{"compound": "NaZnAs", "space_group": "P4/nmm", "method": "revPBE+D3(BJ)", "theoretical maximum gap around the Fermi energy [eV]": 0.607, "theoretical electronic gap between occupied and empty levels [eV]": 0.607}
{"compound": "zincblende gallium(III) phosphide", "method": "DFT (PBE)", "theoretical maximum gap around the Fermi energy [eV]": 1.575, "theoretical electronic gap between occupied and empty levels [eV]": 1.575, "lab value": "band gap 2.25 eV (zincblende, indirect)"}
{"compound": "BaSrTi2O6 (BST 50/50)", "space_group": "I4mm", "system": "arsenic dopant on an oxygen site (AsO) (5-fold site), As doping level: 16.7%", "method": "DFT-LDA", "remark": "doubtful: the moment doesn't fit the electron count, so bands are partly filled on this k-mesh", "theoretical maximum gap around the Fermi energy [eV]": 0.611, "theoretical electronic gap between occupied and empty levels [eV]": 0.000, "lab value": "Ba0.5Sr0.5TiO3 (alloy, Pm-3m): optical gap 3.05 eV (film, spin-coated at 5500 rpm on Si(100), annealed 850 C, reflectance Tauc plot)"}
{"compound": "wurtzite AlP", "space_group": "P63mc", "system": "Se substituting for P, 1 in 18", "method": "DFT (PBEsol)", "theoretical maximum gap around the Fermi energy [eV]": 1.834, "theoretical electronic gap between occupied and empty levels [eV]": 0.000, "lab value": "undoped AlP (zinc blende, F-43m): band gap 2.43 eV (298 K)"}
{"compound": "ordered Si0.5Ge2.5N4", "space_group": "Pm", "system": "neutral silicon-on-germanium antisite (SiGe) (site 5 of 5), simulation box of 28 atoms", "method": "DFT (PBE)", "theoretical maximum gap around the Fermi energy [eV]": 2.647, "theoretical electronic gap between occupied and empty levels [eV]": 2.647}
{"compound": "B3P2N", "space_group": "Cmc2_1", "system": "carbon dopant on a nitrogen site (CN), 1 out of 8", "method": "DFT (PBEsol)", "theoretical maximum gap around the Fermi energy [eV]": 1.441, "theoretical electronic gap between occupied and empty levels [eV]": 0.000}
{"compound": "cadmium indium aluminum oxide (CdInAlO4)", "space_group": "R3m", "method": "PBE0@PBE", "theoretical maximum gap around the Fermi energy [eV]": 3.151, "theoretical electronic gap between occupied and empty levels [eV]": 3.151}
{"compound": "ordered Si0.5Ge0.5", "space_group": "Cm", "system": "bismuth dopant on a germanium site (BiGe) (site 5 of 5), 1 out of 15", "method": "DFT (PBEsol)", "theoretical maximum gap around the Fermi energy [eV]": 0.307, "theoretical electronic gap between occupied and empty levels [eV]": 0.000, "lab value": "Si0.5Ge0.5 (alloy, amorphous): optical gap 1.43 eV (film, hydrogenated a-Si,Ge:H, about 50 at.% Ge, magnetron sputtered, Tauc plot)"}